Calculations on MgCu2 (P63/mmc) with r²SCAN yield a net magnetization of 0.00 μB/atom.
Calculations on a neutral vacant Bi site in CsAg2BiS3 (P21/c) with r²SCAN+rVV10 yield a change in total supercell magnetisation on introducing a vacancy of 0.00 Bohr magnetons.
With r²SCAN+rVV10, we obtain for SrV2O5 (Pmmn) a V/N of 12.9 Å^3/atom.
With r²SCAN+rVV10, we obtain for orthorhombic perovskite SrHfO3 (Pnma) a bulk elastic modulus of 171 GPa.
With r²SCAN+rVV10, we obtain for Cs2AsCl5 (I4mm) a D_calc of 3.23 g cm⁻³, an energy relative to competing phases of 37 meV per atom and a cohesive energy Ec of 3.04 eV atom⁻¹.
Calculations on Ni2TiIn (Fm-3m) with GGA-PBEsol yield a shear modulus of 51 GPa and an elastic modulus of 138 GPa.
Calculations on α-Co2Si(013) surface (spin-restricted) with r²SCAN yield a work function φ of 5.00 eV.
Calculations on Zn16RhSi15O48 (P1) with r²SCAN (remark: the magnetic order is undecided) yield a maximum on-site magnetic moment of 0.50 Bohr magnetons, a spontaneous magnetization of 0.01 T and an energy gain of the FM state over the most stable alternative spin configuration of 0.0 meV per magnetic atom.
With r²SCAN, we obtain for Eu3CdO (Pm-3m) a shear modulus of 27 GPa and an elastic modulus of 67 GPa.
With r²SCAN+rVV10, we obtain for SrInI3 (Cmcm) an enthalpy of formation of -1.35 eV atom⁻¹.
Calculations on a neutral vacant O site in Ca2AlVO5 (Ima2) (oxygen chemical potential at its upper limit) with r²SCAN yield an E_form of 6.10 eV.
With r²SCAN+rVV10, we obtain for NaInGeSe4 (P21/c) a lowest hole effective mass in any crystal direction of 1.30 m₀, a mh* along the heaviest direction of 6.62 m₀, a splitting between the spin-up and spin-down valence band maxima of 0.00 eV and an energy separation between the highest and second-highest valence bands at the VBM k-point of 0.04 eV.